First-principles data

Q: What does LAK on r²SCAN geometries give for an O atom (bonded to 1 In, 1 Ga and 2 Zn; 2.58 Å from the defect) at an O vacancy holding one H (charge +1; as H on metal; the missing O was bonded to 3 In and 1 Zn; nearest metals In at 1.8 Å, In at 2.5 Å, In at 2.8 Å, In at 2.9 Å and Zn at 3.0 Å) in low-density a-InGaZnO$_{4}$ model with ρ = 5.53 g·cm⁻³ (remark: such values missed their lab check; a learned potential made the glass)?
A: The ¹⁷O quadrupole coupling C_Q (eQV_zz/h) is 3.82 MHz.